filled skutterudite NdRu4Sb12 by MVS => density of states within about 0.4 eV of the Fermi level 0.594 states/eV per atom, spin polarisation near the Fermi level 17.06 %, largest spin moment on one atom 3.165 μB